Simulation summary

Ba3PtO4 [I4/mmm], +0.5% biaxial strain in the (001) plane by r2SCAN → volume 18.3 Å^3/atom
GaIn₂Co₆Sc₃ [C2/m] by PET-OMat-S (machine-learned potential) → volume 14.5 Å^3/atom
Al₆Co₄NbTa [I4/mmm], (100)-plane biaxial strain: +1% by r²SCAN+SOC → volume 13.2 Å^3/atom
NiMgO₂ [P4/mmm] by PBEsol (remark: doubtful) → volume 8.9 Å^3/atom